We ran r2SCAN+D3(BJ)-ATM on Ba3Be3AsP2H3 (R3) and found that its mean electronic relative permittivity is 8.126 and its long-wavelength refractive index (mean over directions) is 2.851.
As measured, BaO (Fm-3m) at ambient pressure has a refractive index of 1.98 (at 589 nm, made by fusion). As measured, BaO (rocksalt, Fm-3m) at ambient pressure has an electronic permittivity of 3.83. We ran DFT (r2SCAN) on rock-salt baria (at 2 GPa) and found that its mean electronic relative permittivity is 3.901, its long-wavelength refractive index (mean over directions) is 1.975 and its birefringence (extraordinary less ordinary index) is 0.000.
When the cesium iridium telluride CsIrTe2 (P-3m1) is calculated with AK13, the mean electronic relative permittivity is 9.254 and the long-wavelength refractive index (mean over directions) is 3.042.
When Mg4GeSe5 (I4/m) is calculated with DFT-PBEsol (remark: doubtful: two programs disagree under PBEsol), the mean electronic relative permittivity is 11.10 and the long-wavelength refractive index (mean over directions) is 3.332.
We ran DFT (r2SCAN) on KNaI2Cl4 (P-1) and found that its mean electronic relative permittivity is 3.059 and its long-wavelength refractive index (mean over directions) is 1.749.
When BeZn2SeTe2 (P3m1) is calculated with DFT-PBEsol (remark: doubtful), the mean electronic relative permittivity is 8.188 and the long-wavelength refractive index (mean over directions) is 2.861.
We ran DFT-PBEsol on ordered ZnSiP0.5As1.5 (C2) (+3% biaxial strain in the (001) plane) (remark: doubtful) and found that its mean electronic relative permittivity is 12.96 and its long-wavelength refractive index (mean over directions) is 3.600.
When Sr4Sb2O (I4mm) (+1.2% biaxial strain in the (001) plane) is calculated with r2SCAN+D3(BJ)-ATM, the mean electronic relative permittivity is 7.153 and the long-wavelength refractive index (mean over directions) is 2.675.
When the sodium lithium indium oxide Na4LiInO4 (C2) is calculated with DFT-PBEsol (remark: doubtful), the mean electronic relative permittivity is 3.651 and the long-wavelength refractive index (mean over directions) is 1.911.
We ran DFT (r2SCAN) on ZnCN2 (zinc carbodiimide) (R-3m) and found that its mean electronic relative permittivity is 4.488, its long-wavelength refractive index (mean over directions) is 2.119 and its birefringence (extraordinary less ordinary index) is 0.763.
When Cs2Na2MgZnO4 (C2) is calculated with r2SCAN+D3(BJ)-ATM, the mean electronic relative permittivity is 3.339 and the long-wavelength refractive index (mean over directions) is 1.827.
We ran DFT (r2SCAN) on Li2TaNbO6 (P1) and found that its mean electronic relative permittivity is 3.763 and its long-wavelength refractive index (mean over directions) is 1.940.